* eulytite (bismuth orthosilicate): PBE+D3 formation energy -2.1 eV/atom